Formula; Case; Functional; Remark; Standard deviation of the full EPR spectrum due to In, Ga and H hyperfine splittings [mT]; Standard deviation σ of the entire In, Ga and H hyperfine pattern in ESR after removing the nucleus with the largest contribution [mT]; Unpaired-spin participation ratio relative to the cell size (about 170 atoms)
reduced-density amorphous InGaZnO4 (ρ = 5.53 g cm⁻³); "O vacancy (charge +1; the missing O was bonded to 2 In and 1 Zn; nearest metals In at 2.1 Å, In at 2.1 Å, Zn at 2.7 Å, Zn at 3.6 Å and Zn at 3.7 Å)"; LAK on r2SCAN geometries; "not checked against measurements; a learned potential made the glass; it may ionize in a larger cell; this form is never the stable one in HSE06"; 284.8; 151.2; 0.062